DFT results

Compound	Symmetry	System	Theory	Remark	Result
4H-SiC	-	H-H pair (H_i–H_i), 4H polytype, charge -1, spin 1/2, about C1 symmetry, nucleus: C with 4 Si at 1.86 to 1.90 Å and 1 H at 2.00 Å, 2.0 Å from the atom with the most spin	r2SCAN on HSE06 geometries	this charge is never the stable one	∫(ρ↑ − ρ↓) dV over the atom's Voronoi cell 0.059 electrons
near-interface O vacancy in GeO2/Ge(001)	-	0.6 Å into the amorphous GeO2 from interface 1, total charge +1, reaction: among the atoms of Ge-H-Ge, a step that breaks Ge-H and forms Ge-Ge and O-H	HISS + transition-state theory with a kT/h prefactor	one path at one site in one model; a more direct path may be much lower; an end point may not be fully relaxed; may include a change elsewhere in the stack; more than one step, with one saddle converged; not checked against measurements	lg(kf/s⁻¹), ZPE-corrected, at 125 °C -5.7; lg(kf/s⁻¹), ZPE-corrected, at 400 °C 2.1
Si(100)-(2×1), with one H on each dimer atom	-	band of the antisymmetric Si-Cl stretch of Cl bonded to Si (2 modes per cell) at the reacting site after the step Si-H* + SiCl4 → Si-SiCl3* + HCl, 1.2 nm² cell	PBEsol	the product may have lower forms	ω_harm (intensity-weighted mean) 556 cm-1
an isolated pair of neutral Ag and Os atoms	-	lowest electronic state found, relative to the separate atoms	scalar-relativistic r2SCAN	not checked against measurements; lacks spin-orbit coupling, which matters here	pair potential V(r) at r = 1.1 Å 161.6 eV; pair potential V(r) at r = 1.2 Å 102.6 eV; pair potential V(r) at r = 1.3 Å 65.67 eV; pair potential V(r) at r = 1.4 Å 42.02 eV; pair potential V(r) at r = 1.5 Å 26.89 eV; pair potential V(r) at r = 1.6 Å 17.23 eV
molybdenum cluster (n = 6) on a monolayer MoTe2 support	-	lowest-lying isomer found, unreacted with the support	r2SCAN+rVV10	this method missed its lab check; an atom lies within the surface; includes the cost of raising sunken adatoms to the surface; rests on an intact structure that is metastable against reacting with the surface	energy gain per atom on clustering of isolated adatoms (positive if clustering is favourable) 0.01 eV; adatom detachment energy (one atom, final state an isolated adatom) 1.14 eV
SF6 adsorption complex on an amorphous SiO2 surface carrying Si-CH3 groups (4.1 groups/nm²)	-	molecularly adsorbed at 0.69 per nm²	r2SCAN+rVV10 in VASP	not checked against measurements; one small patch, and a learned potential made the glass	adsorption energy, defined as E(adsorbate/surface) − E(surface) − E(free adsorbate) -0.39 eV
gaseous AcOtBu	-	name: tert-butyl acetate	ωB97M-V//ωB97X-D3(BJ)	-	oxygen 2p content of the orbital vacated by vertical electron removal 79 %; carbon 2p content of the orbital vacated by vertical electron removal 15 %; root-mean-square (RMS) radius of the orbital from which the electron is removed in vertical ionization 1.6 angstrom
cleavage of the Si–Ge bond by aqueous HF2⁻ in the SiH2(OH)-Ge(SiH3)3 cluster model of SiGe	-	plus 3 explicit H2O, etchant conc. 1 M, proceeding associatively	ωB97M-V/SMD//B3LYP-D4	this method missed its lab check	electronic complexation energy (reactant complex minus separated reactants) -40.9 kJ/mol; electronic energy of intermediate 1 (adduct) referenced to the infinitely separated reactants -43.6 kJ/mol; ΔE_elec of INT2 (bond broken, new group on the center) vs. separated reactants -65.6 kJ/mol; electronic energy of TS3 (H transfer) relative to the separated reactants -36.7 kJ/mol; electronic energy of the post-reaction complex with respect to the separated reactants -149.6 kJ/mol
a 3-atom Ir cluster on Ru(0001)	-	lowest form found, unreacted with the surface	r2SCAN+rVV10	this method missed its lab check	energy gain per atom on clustering of isolated adatoms (positive if clustering is favourable) 0.37 eV; adatom detachment energy (one atom, final state an isolated adatom) 0.69 eV; excess energy per atom relative to the bulk metal 1.08 eV; Eb/n relative to isolated gas-phase atoms (positive = bound) 6.50 eV
gaseous GaH(NEtMe)	-	name: (ethylmethylamido)hydridogallium	PBE0-D3(BJ)//ωB97X-D3(BJ)	not checked against measurements	ionisation energy (vertical) 7.56 eV; ionization energy (adiabatic) 6.29 eV; electron affinity (vertical) 0.68 eV; adiabatic electron affinity (AEA) 1.26 eV; E(neutral) − E(anion) at the anion's equilibrium geometry 1.60 eV
underdense amorphous InGaZnO4 of density 5.53 g/cm³	-	O atom (bonded to 2 Ga and 1 Zn at 1.85 to 2.13 Å), quenched, defect-free, sample ID 8	HSE06 on r2SCAN geometries	such values missed their lab check; a learned potential made the glass	¹⁷O QCC (C_Q) 4.23 MHz
the reaction (Cp)* → cyclo[CCHCHCHCH]* + H* on Si-terminated CoSi2(111)	-	-	harmonic transition-state theory on rev-vdW-DF2	this method missed its lab check on barriers	log10 of the forward rate coefficient in s⁻¹ at 200 °C 5.9; log10 of the forward rate coefficient in s⁻¹ at 300 °C 7.3; log10 of the forward rate coefficient in s⁻¹ at 400 °C 8.3; log10 kb (s⁻¹ per site, unit coverages) at 300 °C 5.2
monoclinic ZrO2	P21/c	Mg-for-Zr substitution (MgZr), charge -1, spin 1/2, about C1 symmetry, nucleus: Zr with 7 O at 2.05 to 2.25 Å, 2.25 Å from the atom with the most spin	DD-PBE0 on HSE06 geometries	this charge is never the stable one; the isotropic part lacks core polarization	axial hyperfine parameter b of ⁹¹Zr (defined by A∥ = a + 2b) 0.53 MHz
V_O defect in the interface region of a-ZrO2 on a-Al2O3	-	0.6 Å into the amorphous ZrO2 from interface 1, total charge +1, reaction: H in the O vacancy → the vacancy + H on a nearby anion	HISS + transition-state theory with a kT/h prefactor	one path at one site in one model; not checked against measurements	lg(kf/s⁻¹), ZPE-corrected, at 125 °C -21.1; lg(kf/s⁻¹), ZPE-corrected, at 400 °C -7.0; log10 of the ZPE-corrected reverse rate constant in s⁻¹ at 125 °C 7.0; log10 of the ZPE-corrected reverse rate constant in s⁻¹ at 400 °C 9.7
amorphous 5:1:3 indium-gallium-zinc oxide	-	O atom (bonded to 3 In and 1 Zn at 2.01 to 2.32 Å), quenched, defect-free, sample ID 2	HSE06 on r2SCAN geometries	such values missed their lab check; a learned potential made the glass	¹⁷O QCC (C_Q) -1.43 MHz
gaseous WCl2	-	name: tungsten dichloride	ωB97M-V//ωB97X-D3(BJ)	a ground state's spin is unsure	ground state multiplicity M 5